First-principles data

DyFe6Ga6 (Immm, orthorhombic) by r2SCAN (remark: 4f moments left out) → max. atomic moment 2.45 μB, net magnetization 0.83 T, absolute spin polarisation at the Fermi level 47 %, energy change from FM to the most stable non-FM ordering 28 meV per magnetic atom
Ag2InAlTe4 (I-4, tetragonal) by r2SCAN+rVV10 → calculated density 5.65 g cm⁻³, energy above the convex hull of competing phases 0 meV per atom, crystal binding energy relative to isolated atoms 3.19 eV/atom
YCuSn2 (P4/nmm, tetragonal) by r2SCAN → calculated density 7.22 g cm⁻³, energy above the convex hull of competing phases 32 meV per atom, crystal binding energy relative to isolated atoms 4.11 eV/atom, Fermi-level density of states 0.45 per eV per atom
HfVSi (P4/nmm) by r2SCAN → bulk modulus B 171 GPa
Cu8Ga (I4/mmm), (211) surface by r2SCAN → specific surface energy 1.6 J/m^2
MnNi9Ga2 (P4/mmm, tetragonal) by r2SCAN → formation energy -0.2 eV/atom
orthorhombic LaInO3 (Pnma), (001) surface by r2SCAN → specific surface energy 1.2 J/m^2
cubic BaSnO3 (Pm-3m, cubic) by the RPA on formation and cohesion (on r2SCAN's orbitals) (remark: from white Sn) → RPA formation energy -2.54 eV/atom
La2Ni2O5 (C2/c, monoclinic) by r2SCAN+U → formation energy -2.6 eV/atom
Fe3Al2B2 (Cmmm, orthorhombic) by r2SCAN+DMFT at 600 K with a fixed double counting → magnetic-ion share of the DMFT DOS at the gap edge where that share is smaller (0 if gapless or if a wide band sets the gap) 0.00 %
Ag2CuPS4 (I-4, tetragonal) by r2SCAN → formation energy -0.3 eV/atom
Sr2SiS4 (P21/m, monoclinic) by an optimally tuned hybrid (PBE-based) → tuned short-range exact-exchange admixture 35.2 %, spread of the Wannier function used for tuning 2.04 Å²
Zr2MnFe3 (R-3m, rhombohedral), (10-17)-oriented surface by r2SCAN → specific surface energy 2.4 J/m^2
NaPr2RuO6 (P21/c, monoclinic) by r2SCAN+rVV10 (remark: 4f moments left out) → max. atomic moment 1.58 μB, net magnetization 0.00 T, energy change from FM to the most stable non-FM ordering -11 meV per magnetic atom
K2Mo2O7 (P-1, triclinic) by r2SCAN+U → shear modulus 16 GPa, E 40 GPa
Ag2Ga2TeS3 (C2) by r2SCAN+rVV10 → bulk modulus B 60 GPa